- pristine p(2×2)-reconstructed Ge(100) with buckled dimers, surface Ge atom (bonded to 3 Ge, and to B of the adsorbate; 0.4 Å below the adsorbate-free surface's top heavy atom) beside intact adsorbed BCl3, θ = 0.78 nm⁻²: r2SCAN on r2SCAN+rVV10 geometries (remark: partly dissociated, with a bond stretched by over 18%; at best metastable, as a reacted form is lower) Bader charge of Ge (ground state) 0.13 e, Bader charge of Ge (with the core hole, counting its charge) -0.27 e